Calculated properties

A Ca-on-Mg substitution in chalcopyrite MgSiP2 (1-in-10 replacement) was studied in LDA (remark: doubtful: it includes the strain energy of another functional's geometry), where its substitution energy equals -0.41 eV.
Within TM, a Pt-on-Ir substitution in cubic Ir3Sn7 (Im-3m, no. 229) (1-in-12 replacement) (remark: doubtful: it includes the strain energy of another functional's geometry) is found to have a substitution energy of 0.34 eV.
A Pb-on-In substitution (site 1 of 5) in triclinic In5Ga3P8 (P1, no. 1) (1-in-10 replacement) was studied in HSE06, where its substitution energy equals 1.96 eV.
A F-on-O substitution in anti-CdI2-type Ti2O (1-in-9 replacement) was studied in r²SCAN, where its substitution energy equals 2.09 eV.
Within PBEsol, a Pd-on-Ag substitution in cubic Ni4AgIn (F-43m, no. 216) (1-in-4 replacement) (remark: not the ground state; doubtful) is found to have a substitution energy of -0.59 eV.
A Se-on-S substitution (site 2 of 7) in trigonal TiSn3S7Te (P3m1, no. 156) (1-in-21 replacement) was studied in r²SCAN (remark: doubtful: it includes the strain energy of another functional's geometry), where its substitution energy equals 0.17 eV.
Within r²SCAN+D3(BJ)-ATM, an As-on-Si substitution in thortveitite (Sc2Si2O7) (C2/m, no. 12) (1-in-8 replacement) is found to have a substitution energy of 7.38 eV.
A W-on-Bi substitution in monoclinic Ag2SnBiTe4 (P2/m, no. 10) (1-in-4 replacement) was studied in HSE06 (remark: doubtful: a missing or small moment may come from starting with too little spin, or none), where its substitution energy equals 2.11 eV.